DFT results

* amorphous 1:1:4 indium-gallium-zinc oxide, Zn atom (bonded to 4 O at 1.94 to 1.99 Å) (the lower in coupling of 2 such), defect-free, quenched sample 3: r²SCAN with semicore states (remark: such values missed their lab check; a learned potential made the glass; the sign means little, as η is near 1) quadrupole coupling C_Q of ⁶⁷Zn -12.7 MHz
* a-InGaZnO4 (cooling rate 3 K/ps), Zn atom (bonded to 4 O; 2.43 Å from the defect) at interstitial H (charge -1; as a hydroxyl; nearest metals Zn at 2.4 Å, Ga at 2.5 Å, In at 2.6 Å, In at 2.7 Å and Zn at 3.0 Å): HSE06 on r²SCAN geometries (remark: such values missed their lab check; a learned potential made the glass; it may ionize in a larger cell; metals trap two of the electrons, and in HSE06 such forms are almost never as stable as charge +1; includes a lasting rearrangement of the glass) quadrupole coupling C_Q of ⁶⁷Zn 33.9 MHz